Computed values

Within HSE, AuBrI₂Rb₄ [P2/m, No. 10] is found to have a calculated minimum direct energy gap of 3.94 eV, a calculated Eg (with SOC) of 3.87 eV and a calculated spin-orbit-corrected direct band-gap energy of 3.87 eV.